GGA-PBEsol predicts that stannite Cu2HgSiTe4 (I-42m) (-2% uniaxial strain along [100]) has a ΔE vs. the undeformed cell of 1.411 meV per atom and an axial stress under uniaxial loading (tensile positive) of -0.795 GPa.
SevenNet-l3i5 (machine-learned potential) gives Nb5 V2 (I4/mmm) (-2.4% biaxial strain in the (001) plane) a ΔE vs. the undeformed cell of 8.659 meV per atom and a mean in-plane stress σ_∥ (positive = tensile) of -3.298 GPa.
GGA-PBEsol gives Ba2LaNbO6 (C2/m) (+3% uniaxial strain along [010]) a ΔE vs. the undeformed cell of 5.644 meV per atom and an axial stress under uniaxial loading (tensile positive) of 3.946 GPa.
PET-OMAD-S (machine-learned potential) gives Sr2CaMgCu4Sb4 (C2/m) (+0.5% biaxial strain in the (001) plane) a ΔE vs. the undeformed cell of 0.411 meV per atom and a mean in-plane stress σ_∥ (positive = tensile) of 0.550 GPa.